Calculated properties

According to SG4, NiAg5Au2In16 in I222, no. 23 (remark: doubtful: it includes the strain energy of another functional's geometry) has an energy of mixing from Ag3AuIn8 and Ni3AuIn8 in the Ibam structure of 7.255 meV/atom.
According to SG4, Ni3Ag3Au2In16 in I222, no. 23 (remark: doubtful: it includes the strain energy of another functional's geometry) has an energy of mixing from Ag3AuIn8 and Ni3AuIn8 in the Ibam structure of 18.94 meV/atom.